{"compound": "HfZrO₄", "space_group": "#7", "system": "interstitial O (Oᵢ), polar orthorhombic phase, Hf and Zr in alternate (001) planes, charge -1, spin 1/2, about C1 symmetry, nucleus: Hf with 8 O at 2.05 to 2.33 Å, 4.32 Å from the atom with the most spin", "method": "DFT-HSE06", "remark": "this charge is never the stable one; the isotropic part lacks core polarization", "principal ¹⁷⁷Hf hyperfine value (smallest in size) [MHz]": 5.22, "principal ¹⁷⁷Hf hyperfine value (middle in size) [MHz]": 5.32, "principal ¹⁷⁷Hf hyperfine value (largest in size) [MHz]": 16.7}
{"compound": "monoclinic HfO₂", "system": "Ti-vacancy pair (Ti_{Hf}–v_{O}), charge 0, spin 1, on the O site with 3 Hf at a mean 2.08 Å, about C1 symmetry, nucleus: Hf with 6 O at 2.03 to 2.16 Å, 4.08 Å from the atom with the most spin", "method": "DFT-HSE06", "remark": "hardly checked against measurements for such a metal; the isotropic part lacks core polarization", "principal ¹⁷⁷Hf hyperfine value (smallest in size) [MHz]": 35.5, "principal ¹⁷⁷Hf hyperfine value (middle in size) [MHz]": 37.1, "principal ¹⁷⁷Hf hyperfine value (largest in size) [MHz]": 46.8}
{"compound": "hafnon (HfSiO₄)", "system": "missing O atom (v_{O}), charge +1, spin 1/2, about Cs symmetry, nucleus: Hf with 8 O at 2.09 to 2.27 Å, 3.65 Å from the atom with the most spin", "method": "DFT-HSE06", "remark": "this charge is never the stable one; the isotropic part lacks core polarization", "principal ¹⁷⁷Hf hyperfine value (smallest in size) [MHz]": 21.4, "principal ¹⁷⁷Hf hyperfine value (middle in size) [MHz]": 21.5, "principal ¹⁷⁷Hf hyperfine value (largest in size) [MHz]": 27.3}